Simulation summary

Within BEEF-vdW, Cd3SeTe2 in I4/mmm (at 3 GPa) is found to have a D(E) averaged from about 0.2 eV below to about 0.2 eV above E_F of 0.380 states/eV per atom.
SrZn2Sb2 in P-3m1 ([1-100] axis strained by +2.4%, remaining dimensions unchanged) was studied in DFT-PBEsol, where its D(E) averaged from about 0.2 eV below to about 0.2 eV above E_F equals 0.054 states/eV per atom, its ΔE vs. the undeformed cell equals 4.089 meV atom⁻¹ and its tension-positive uniaxial stress equals 2.165 GPa.
PtTaNbTe6 in Cm was studied in mBEEF, where its D(E) averaged from about 0.2 eV below to about 0.2 eV above E_F equals 0.233 states/eV per atom.
Within N12, MnPt4CoNi3 in Imm2 (under biaxial strain of +3% in the (001) plane) is found to have a D(E) averaged from about 0.2 eV below to about 0.2 eV above E_F of 1.139 states/eV per atom, a spin polarization around the Fermi energy of -35.99 % and a maximum atom-resolved spin moment of 3.240 μB.